First-principles data

When an O atom (of a hydroxyl; neighbours Zn at 2.05 Å (which has 4 O), In at 2.22 Å (5 O), In at 2.25 Å (6 O); H at 0.966 Å; 0.97 Å from the defect) at interstitial H (charge +1; as a hydroxyl; nearest metals Zn at 2.5 Å, In at 2.8 Å, In at 2.8 Å, Ga at 3.0 Å and In at 3.1 Å) in amorphous InGaZnO4 quenched at 270 K/ps is calculated with r2SCAN meta-GGA (remark: such values missed their lab check; a learned potential made the glass), the ¹⁷O quadrupole coupling constant (C_Q) is -6.40 MHz and the asymmetry parameter η of the electric field gradient tensor is 0.26.